DFT results

compound; symmetry; method; remark; energy of mixing from SnO2 and TiO2 in the P42/mnm structure [meV/atom]
orthorhombic Ti3SnO8; Immm; MS-B86bl; doubtful: the cell and its end members may not have kept one structure; 25.01